We ran DFT-r2SCAN on the (10-1) surface of K2HfTe3 (space group C2/m) and found that its surface energy σ is 0.18 J m⁻². We ran DFT-r2SCAN on a (111)-oriented cubic Ta₃Al surface (space group Pm-3n, no. 223) and found that its surface energy σ is 2.29 J m⁻². When a (10-10)-oriented hexagonal barium gallate surface (space group P6₃, no. 173) is calculated with DFT-r2SCAN, the surface energy σ is 1.19 J m⁻². When a (001)-oriented monoclinic ordered Tl₃Te₁.₅S₀.₅ surface (space group C2/m, no. 12) is calculated with r²SCAN+rVV10, the surface energy σ is 0.24 J m⁻². We ran DFT-r2SCAN on a (201)-oriented tetragonal Zr₅Ge₄ surface (space group P4₁2₁2, no. 92) and found that its surface energy σ is 1.81 J m⁻². When a (211)-oriented cubic HfRe surface (space group Pm-3m, no. 221) is calculated with DFT-r2SCAN, the surface energy σ is 2.98 J m⁻². When a (210)-oriented orthorhombic PHS₂ surface (space group Pna2₁, no. 33) is calculated with DFT-r2SCAN, the surface energy σ is 0.06 J m⁻². We ran DFT-r2SCAN on a (111)-oriented L21 Co₂TiAl surface and found that its surface energy σ is 2.86 J m⁻².